Calculations on Ba2CaSnTe4 in P2/m, monoclinic with r2SCAN yield a magnetization M of 0.00 Bohr magnetons per atom. With r2SCAN+rVV10, we obtain for KScTe2 in R-3m, rhombohedral a density of 4.40 g/cc, an energy above the convex hull of competing phases of -84 meV atom⁻¹ and an energy of cohesion of 4.01 eV per atom. With r2SCAN, we obtain for CaLa2S4 (001) in I-42d, tetragonal an E_surf of 0.79 J/m2. With r2SCAN+rVV10, we obtain for the (112) surface of AgZnGaTe3 in Cm an E_surf of 0.41 J/m2. With HSE06, we obtain for Cs3Ga3S4Te2 in C2/c, monoclinic a theoretical min. direct gap of 3.07 eV and a theoretical band-gap energy (incl. SOC) of 2.78 eV. Calculations on GaSbSiSe2 in P63mc with r2SCAN+rVV10 yield a modulus of elasticity in shear of 22 GPa and an E of 56 GPa. With r2SCAN+rVV10, we obtain for LaAg3Sb2S6 in R3 a theoretical bandgap energy of 1.53 eV. With r2SCAN, we obtain for a neutral C vacancy in CNbTa in Pca2_1, orthorhombic a total magnetic moment change ΔM upon vacancy formation of 0.00 μ_B. With r2SCAN+D4, we obtain for CdI2-type HfS2 a bulk elastic modulus of 34 GPa. When it is measured, the bulk modulus is 31.9 GPa. With r2SCAN, we obtain for CsN40Si16Ta14W2 in Amm2, orthorhombic a ⟨γ⟩_Wulff of 0.29 J/m2, a Wulff area ratio A_{hkl}/A_total for the dominant form of 92 %, an equilibrium crystal shape (ECS) flatness of 19.01 and a Wulff crystal sphericity of 0.29. With r2SCAN, we obtain for N3Sc4Zn in P6_3/mmc, hexagonal a density of 4.39 g/cc, an energy above the convex hull of competing phases of 68 meV atom⁻¹, an energy of cohesion of 5.66 eV per atom and a D(EF) of 0.38 per eV per atom. Calculations on ordered Mg0.5Cd0.25Zn0.25Te in I-4, tetragonal with HSE06 yield a theoretical min. direct gap of 2.53 eV. With r2SCAN+rVV10, we obtain for Ac3IrMg in Imm2, orthorhombic a magnetization M of 0.00 Bohr magnetons per atom. With G0W0 from r2SCAN (with r2SCAN's spin-orbit coupling added), we obtain for Be2Ge2AsP3 in Pc a theoretical min. direct gap (G0W0, incl. SOC) of 1.95 eV and a theoretical direct QP gap minus fundamental QP gap (G_0W_0, SOC included) of 0.32 eV. Calculations on Hf3Cu4Sn4 in I-42m with r2SCAN yield a formation energy per atom of -0.24 eV per atom. Calculations on Ni6WO9 in R-3 with r2SCAN+U yield a formation energy per atom of -1.40 eV per atom. With r2SCAN+rVV10, we obtain for Na5InC12(BH4)2 in P2_1/m, monoclinic a density of 2.07 g/cc, an energy above the convex hull of competing phases of 47 meV atom⁻¹, an energy of cohesion of 4.87 eV per atom and a D(EF) of 0.14 per eV per atom. Calculations on FrRbS in P6_3/mmc, hexagonal with HSE06 yield a theoretical bandgap energy of 2.99 eV. With HSE06, we obtain for Ba3F2O5Sc2 in I4/mmm, tetragonal a formation energy per atom of -3.49 eV per atom. With r2SCAN, we obtain for Li2S2Sr in Pnma, orthorhombic a formation energy per atom of -1.82 eV per atom. Calculations on Pb2WO5 in Cc with r2SCAN+rVV10 yield a formation energy per atom of -1.90 eV per atom. With r2SCAN+rVV10, we obtain for MgZnTe2 in I-42d a formation energy per atom of -0.77 eV per atom. With r2SCAN, we obtain for the (21-30) surface of Mg3Pt5Be in P-62m an E_surf of 1.59 J/m2. Calculations on CaSnTe2 in Cmcm with r2SCAN+rVV10 yield a theoretical bandgap energy of 0.42 eV.